First-principles data

Within WC, MgBe2P2 (No. 164) is found to have a calculated band gap of 0.62 eV.
As measured, Pb0.5Sr0.5TiO3 (alloy) has an optical gap of 3.55 eV (film). Within HSEsol, SrPbTi2O6 (No. 25) (+1.5% shear strain between [001] and [100]) is found to have a calculated band gap of 3.36 eV.
LaLuAl2O6 (No. 146) (+1% biaxial strain in the (0001) plane) was studied in DFT-PBE, where its calculated band gap equals 5.01 eV.
Within DFT-PBE, CuHg3S4 (No. 25) (-1% biaxial strain in the (010) plane) is found to have a calculated band gap of 0.00 eV.
CoPtAl2 (No. 225) (on the lattice of CoNiAl2) was studied in DFT-PBEsol, where its calculated band gap equals 0.00 eV.
Within DFT-PBE, Mg3Hf3Tl2 (No. 38) is found to have a calculated band gap of 0.00 eV.
Experiment gives ZrSiO4 (phase not stated) a band gap of 6.5 eV (approximate). Within HSE06@PBE, zirconium(IV) silicate (ZrSiO4) (No. 65) is found to have a calculated band gap of 3.34 eV.
Within rVV10, WMo3S8 (P-6m2) (-1.6% biaxial strain in the (0001) plane) is found to have a calculated band gap of 0.88 eV.